Calculated properties

Within r2SCAN+D3, Lu2H2OI2 (space group P3m1) is found to have a calculated band gap of 2.6 eV. Within r2SCAN+rVV10, thallium tellurite (space group Pna21) is found to have a calculated band gap of 2.5 eV. Within HSE06, SrNbVO6 (space group Cm) is found to have a calculated band gap of 4.0 eV. Within HSE06, KCu2AsS4 (space group I-42m) is found to have a calculated band gap of 1.8 eV. Within GGA-PBE, Th3Pd3Hg (space group R-3) is found to have a calculated band gap of 0.0 eV. Within r²SCAN, MgPt5As (space group P4/mmm) is found to have a calculated band gap of 0.0 eV. Within r²SCAN, La2Yb2Sb3 (space group I213) is found to have a calculated band gap of 0.0 eV. Within HSE06, Hg2TaOF5 (space group P-1) is found to have a calculated band gap of 4.2 eV.